Calculated properties

Formula & Case & Functional & Remark & Partial coordination number of Mo around Mo & Average coordination number of Mo by N & Average coordination number of N by Mo \\
\hline
amorphous MoN & without spin, neighbours within 0.45 Å of the summed covalent radii & r2SCAN & a learned potential made the glass & 8.46 & 4.56 & 4.56 \\